Computed values

isolated Cu adatom on a pseudomorphic Pt monolayer on W(110) by r2SCAN+rVV10 (remark: this method missed its lab check on metal adatoms; the added element's arrangement is assumed) => energy of adsorption from the free atom (negative for stable adsorption) -3.435 eV
isolated Mo adatom on a pseudomorphic Cu monolayer on Ru(0001) by r2SCAN+rVV10 (remark: this method missed its lab check on metal adatoms; the adatom is metastable, as it's lower once it enters or rearranges the surface; it's partly embedded in the top layer; the added element's arrangement is assumed) => energy of adsorption from the free atom (negative for stable adsorption) -3.163 eV
isolated Cu adatom on Cu(100) with 0.25 ML of Pb substituted into the surface layer by DFT-PBEsol (remark: the same calculation in r2SCAN+rVV10 missed its lab check on metal adatoms; the adatom is metastable, as it's lower once it enters or rearranges the surface; the added element's arrangement is assumed) => energy of adsorption from the free atom (negative for stable adsorption) -3.005 eV
lone C ad-atom on Co(0001) by r2SCAN+rVV10 (remark: not checked against measurements) => energy of adsorption from the free atom (negative for stable adsorption) -6.428 eV
a single Co adatom on Ta(110) with Sn in a quarter of its top layer by RPBE (remark: the same calculation in r2SCAN+rVV10 missed its lab check on metal adatoms; functionals disagree on its spin; the added element's arrangement is assumed) => energy of adsorption from the free atom (negative for stable adsorption) -3.918 eV
a single Mo adatom on Mo(110) with Zn in a quarter of its top layer by r2SCAN+rVV10 (remark: this method missed its lab check on metal adatoms; the added element's arrangement is assumed) => energy of adsorption from the free atom (negative for stable adsorption) -4.717 eV
single W adatom on Cl-terminated Si(111) (one Cl per surface Si atom) by rev-vdW-DF2 (remark: the same calculation in r2SCAN+rVV10 missed its lab check on metal adatoms) => energy of adsorption from the free atom (negative for stable adsorption) -4.674 eV
one Ta adatom on TiN(111) fully covered with NH at the bulk-continuation N sites by r2SCAN+rVV10 (remark: this method missed its lab check on metal adatoms; the adatom is metastable, as it's lower once it enters or rearranges the surface; it has partly or wholly broken a bond of the surface; an idealized termination) => energy of adsorption from the free atom (negative for stable adsorption) -7.537 eV